Computed values

oxygen vacancy complexed with fluorine in the vicinity of the interface of amorphous Al2O3 with bixbyite-type In2O3(001), in the bixbyite In2O3 region, d = 0.0 Å from interface 1
functional: HISS
remark: one site in one model; not checked against measurements
E_bind of F (isolated-atom reference, positive = stable against loss of the atom), same charge +1 with and without the atom: 7.11 eV
binding energy with respect to free atomic fluorine (positive if bound) for EF at the valence band edge of bixbyite-type In2O3: 3.83 eV
Eb vs. free F atom (EF = Ev + Eg/2 in bixbyite In2O3, > 0 if bound): 5.60 eV
energy released on binding a free F atom with the Fermi level at the bottom of the conduction band of bixbyite In2O3: 6.11 eV

an antiparallel bilayer of GaSe-type AlTe on InSe in AbbA BaaB stacking, sites lettered from the bottom, anions in capitals, strained to a common lattice
functional: rev-vdW-DF2
remark: not checked against measurements
theoretical electronic band gap: 1.0 eV

pre-reactive complex of the abstraction Nb(CH3O)5 + H → Nb(CH3O)4(HCHO) + H2 in the gas phase, spin-1/2 state
functional: ωB97X-D3(BJ)
r(C–H) of the scissile bond: 1.10 Å
Mayer bond order (MBO) of the C–H bond cleaved during the reaction: 0.96
hydrogen–hydrogen distance for the bond formed by the reaction: 3.13 Å
H–H Mayer bond order (bond formed in the reaction): 0.00

MgCl2(10-14), top Mg atom (originally bonded to 5 Cl) carrying 2 PEt3, 1.56 nm² supercell
functional: r2SCAN+rVV10
remark: a state may be metastable
atomic charge of Mg from Bader analysis: 1.70 e
Σq_Bader over the ligands: 0.02 e
Mg atom outward displacement: 1.86 Å
minimum bond length of the Mg atom to the surface: 2.41 Å
number of surface bonds retained by the Mg atom: 3

an O vacancy near the interface of amorphous Al2O3 on amorphous InGa3Zn2O8, 1.7 Å into the amorphous InGa3Zn2O8 from interface 2, total charge +1, reaction: H in the O vacancy → the vacancy + H on a nearby anion
functional: HISS + transition-state theory with a kT/h prefactor
remark: one path at one site in one model; an end point may not be fully relaxed; not checked against measurements
log10 of the zero-point-energy-corrected forward reaction frequency in Hz (s⁻¹) at 125 °C: -10.7
log10 of the zero-point-energy-corrected forward reaction frequency in Hz (s⁻¹) at 400 °C: -0.8

clean α-Al2O3(0001) surface, surface Al atom (bonded to 3 O, and to N of the adsorbate; 0.3 Å above the adsorbate-free surface's top heavy atom) beside intact adsorbed NMe3, adsorbed at an areal density of 0.73/nm²
functional: HSE06 ΔSCF on r2SCAN+rVV10 geometries
binding energy offset of the aluminum 2p3/2 photoemission peak from the substrate's own peak: -0.52 eV

H/Si(001)-(2×1) (fully covered apart from the reacting sites), band of the symmetric Ge-H stretch of GeH3 bonded to Ge (2 modes per cell) at the reacting site after the step Ge2H6(g) → GeH3* + GeH3* (at the two atoms of one dimer (bare Ge and bare Ge)), 2.4 nm² surface cell
functional: r2SCAN+rVV10
remark: the product may have lower forms
position of the band's lowest-lying mode in the harmonic approximation: 2117 cm⁻¹
harmonic wavenumber of the highest mode in the band: 2124 cm⁻¹

dissociation of adsorbed CH3CHO into adsorbed CH3CO and H on the Al/Co-terminated CoAl(110) surface
functional: optB88-vdW//rev-vdW-DF2
remark: the same calculation in rev-vdW-DF2 missed its lab check
forward activation barrier from the adsorbed reactant: 0.04 eV
transition-state energy referenced to the vapour-phase reactant: -1.40 eV

MeCHO adsorbed on amorphous HfO2 with 6.7 OH per nm², 0.84 intact molecules per nm²
functional: HSE06-D3//r2SCAN+rVV10
remark: not checked against measurements; one small patch, and a learned potential made the glass; a bond of the surface opens
Ead (negative values indicate attraction to the surface): -1.22 eV

gaseous SiFCl2, name: dichlorofluorosilyl radical
functional: PBE0-D3(BJ)//ωB97X-D3(BJ)
remark: this method's mean absolute error is over its lab check's limit
AEA: 2.68 eV

reaction ZrI3* → ZrI2* + I* on Si-terminated ZrSi2(021) (axes c < a < b)
functional: r2SCAN+rVV10//rev-vdW-DF2
remark: this method puts whole depositions too far uphill
surface reaction energy ΔE, each adsorbate in its own cell: -0.26 eV

short-circuited thin-film capacitor of (001)-oriented P4mm BaTiO3 contacted by the SrO planes of two SrRuO3(001) electrodes, 17 cation planes thick, ending in TiO2, cubic perovskite SrRuO3 strained to fit the film, abrupt single-domain model, with Hf in place of all the outermost cations at its top interface, polarized toward the top interface
functional: spin-polarized r2SCAN+rVV10 on geometries relaxed without spin
remark: the same calculation in HSE06 missed its lab check
electron Schottky barrier height with polarization pointing away from the interface: 1.11 eV
n-type Schottky barrier with polarisation pointing towards the interface: 0.36 eV
hole Schottky barrier height with polarization pointing away from the interface: 1.10 eV
φBp at the interface where P points from the film into the electrode: 1.85 eV